At the r2SCAN+D3(BJ) level, CH3N3O2Se (P-1) (at 4 GPa) shows a volume of 10 Å³ per atom.
According to DFT-r2SCAN, PtNi$_3$Ba$_2$P$_8$ (P-4m2) has a formation energy of -0.8 eV per atom.
At the DFT-r2SCAN level, Nb$_4$B$_2$GeSe (P-6m2) shows a density of 7.533 g/cm³, a mean distance to the nearest neighbour of 2.382 Å, a lattice constant a of 3.362 Å, a lattice constant c of 12.27 Å and a mean distance from the Ge site to its 12 nearest neighbours of 3.039 Å.
According to DFT-r2SCAN, Co$_4$IrTa (F-43m) (-0.75% biaxial strain in the (001) plane) has a net magnetic moment of 1.2 μB per atom.
At the DFT-r2SCAN level, Zn$_2$Na$_2$SbAs (P-4m2) (remark: without LO-TO splitting) shows a highest zone-center phonon frequency of 246 cm⁻¹.
At the DFT-PBEsol level, Au$_3$Mn$_2$ (I4/mmm) shows a formation energy of 0.0 eV per atom.
According to DFT-r2SCAN, Ni$_2$Ru$_2$Co (I4mm) (remark: doubtful: it includes the strain energy of another functional's geometry) has a formation energy of 0.2 eV per atom.
At the DFT (LDA) level, PbSi$_4$C$_3$Ge$_2$ (Imm2) shows a formation energy of 0.3 eV per atom.
At the DFT-r2SCAN level, Ag$_3$Ti$_3$Hf$_3$Hg$_2$Mg (Cmm2) shows a lattice constant a of 4.350 Å, a lattice constant b of 13.08 Å, a lattice constant c of 8.068 Å, a density of 10.33 g/cm³, a mean distance to the nearest neighbour of 2.890 Å and a shortest distance from Mg to its first shell of neighbours of 2.827 Å.
According to LAK, Mn$_2$MgO$_8$ (P-3m1) (remark: doubtful: it includes the strain energy of another functional's geometry) has a formation energy of -1.4 eV per atom.
According to DFT-r2SCAN, Ag$_2$Rh$_3$ (R-3m) (on the lattice of Rh3Pd2) has a density of states within about 0.2 eV of the Fermi level of 1.046 states/eV per atom.
According to MACE-MPA-0 (machine-learned potential), Pt$_2$Co$_3$ (P-3m1) has a volume of 13 Å³ per atom.
According to DFT-r2SCAN, MgGaScO$_4$ (R3m) has a lowest optical phonon at the zone centre (negative if imaginary) of 119.6 cm⁻¹.
According to DFT-r2SCAN, MoAl8 (I4/mmm) has a volume of 16 Å³ per atom.
At the BEEF-vdW level, GaInFe$_4$N$_2$ (P-6m2) shows a density of states within about 0.2 eV of the Fermi level of 0.500 states/eV per atom, a spin polarisation near the Fermi level of -17.81 % and a largest spin moment on one atom of 1.048 μB.
At the rVV10 level, SnHgSeTe (Amm2) shows a density of states within about 0.2 eV of the Fermi level of 0.437 states/eV per atom.
According to LAK, CuKCs$_4$O$_2$Te (P4/mmm) has a calculated band gap of 0.8 eV.
At the DFT-HSE06 level, FeSn2 (I4/mcm) (+4.5% shear strain between [100] and [001]) shows a calculated band gap of 0.0 eV.
According to optPBE-vdW, HfTiPt9In (I4/mmm) has a volume of 16 Å³ per atom.
At the HSE06+D3 level, Ga$_3$Se$_2$S (P3m1) (+1.5% biaxial strain in the (0001) plane) shows a volume of 24 Å³ per atom.
According to rVV10, SrH$_2$S$_2$ (P-3m1) has a bulk modulus of 19 GPa.
According to PBEsol+DMFT, Mo4SSe6Te (Cm) has a largest lasting moment of a d shell in the paramagnet of 0.000 μB and a largest instantaneous moment of a d shell of 1.760 μB.
According to AM05, ZnTiLa$_2$As$_2$O$_2$ (P-4m2) has a density of states within about 0.2 eV of the Fermi level of 0.550 states/eV per atom.
At the optB88-vdW level, SnSc$_6$Te$_4$S (C2/m) shows a density of states within about 0.4 eV of the Fermi level of 0.576 states/eV per atom.
At the PET-MAD-S 1.6 (machine-learned potential) level, Ga2AlB2P5 (R3m) shows a lowest optical phonon at the zone centre (negative if imaginary) of 42.64 cm⁻¹.
According to vdW-DF, Al$_4$InP$_2$As$_3$ (Imm2) has a volume of 25 Å³ per atom.
According to AM05, Sn$_3$WS$_4$Se$_4$ (R3m) has a density of states within about 0.4 eV of the Fermi level of 0.442 states/eV per atom.
At the PBEsol+DMFT level, Mn4GaC2As (P-6m2) shows a largest lasting moment of a d shell in the paramagnet of 1.653 μB and a largest instantaneous moment of a d shell of 2.460 μB.
At the DFT-HSE06 level, Rb2AsGeH (P21/m) shows a calculated band gap of 0.9 eV.
At the r2SCAN+D3(BJ) level, dipotassium monoxide (K$_2$O) (R-3m) (on the lattice of Tl2O) shows a mean distance to the nearest neighbour of 2.461 Å and a mean distance from the K site to its 3 nearest neighbours of 2.461 Å.
According to rev-vdW-DF2, SnNbS$_2$Se$_2$ (P-3m1) has a density of states within about 0.2 eV of the Fermi level of 0.378 states/eV per atom.
According to HSE06+D3(BJ), VMgI$_4$ (C2/m) (spins 120° spiral) has a net magnetic moment of 0.0 μB per atom.